Calculated properties

[LDA] ZnCs₄AsP [No. 160]: reciprocal of the direction-averaged inverse hole effective mass = 0.914 m0, enthalpy of mixing ΔH_mix from the R3̄m end members Cs₄ZnAs₂ and Cs₄ZnP₂ = 0.697 meV/atom, Voigt–Reuss–Hill shear modulus = 6.68 GPa, Hill Young's modulus EH = 17.74 GPa, ω_max(Γ) of the simulation cell = 404.9 1/cm, ν (Hill average) = 0.328
[PBEsol] ordered Rb₀.₅K₀.₅Au₂P [No. 82]: reciprocal of the direction-averaged inverse hole effective mass = 0.175 m0, Voigt–Reuss–Hill shear modulus = 5.02 GPa, Hill Young's modulus EH = 14.36 GPa, C11 = 39.46 GPa, C12 = 15.74 GPa
[r2SCAN] LuSrBaAsO₆ [No. 216] (remark: doubtful): reciprocal of the direction-averaged inverse hole effective mass = 1.631 m0
[BLYP] RbSr2TaO5 [Immm] (remark: doubtful): reciprocal of the direction-averaged inverse hole effective mass = 2.746 m0
[r2SCAN] Sr2CdB2O6 [C2/m] (remark: doubtful): reciprocal of the direction-averaged inverse hole effective mass = 1.585 m0
[r2SCAN] TaHf₂YO₈ [No. 119] (remark: doubtful: two programs disagree under PBEsol): reciprocal of the direction-averaged inverse hole effective mass = 2.441 m0
[HLE16] ordered In₀.₆Al₀.₄P₀.₈As₀.₂ [No. 44]: reciprocal of the direction-averaged inverse hole effective mass = 0.321 m0
[PBEsol] ordered Cd₀.₅Hg₀.₅C₂N₂Se₁.₅S₀.₅ [No. 1] (remark: doubtful): reciprocal of the direction-averaged inverse hole effective mass = 3.295 m0